Calculated properties

* O4 Sn3 Zn1 (Pmm2, #25), Pmm2 order with 45% unlike pairs: DFT (LDA) energy relative to the Pmm2 order with 35% unlike pairs 0.000 meV/atom